First-principles data

1. Sn2VO6 [#12]: r²SCAN atomic volume 12 Å^3/atom
2. VTaSnS6 [#8]: r2SCAN+D3(BJ) atomic volume 21 Å^3/atom
3. Y3MgN [#167]: r²SCAN atomic volume 23 Å^3/atom
4. Ga4Se3Te3 [Cm]: HSE atomic volume 29 Å^3/atom
5. FeOsBaO6 [#149]: GGA-PBEsol (remark: doubtful) atomic volume 14 Å^3/atom
6. CuZr4Mg [#123]: r2SCAN+D3(BJ)+SOC atomic volume 21 Å^3/atom
7. HfCrN [P4/nmm]: SevenNet-0 (machine-learned potential) atomic volume 12 Å^3/atom
8. PtV11 [#71]: r²SCAN atomic volume 13 Å^3/atom